Calculated properties

r²SCAN gives Ba2Si (space group Fm-3m) an electron effective mass of 0.85 m₀.